WC gives a (100)-oriented surface of PtPdSi$_{2}$ [Pmn2$_{1}$] (7.1 Å film) a DOS within ~0.2 eV of E$_{F}$ of 0.380 states/eV per atom.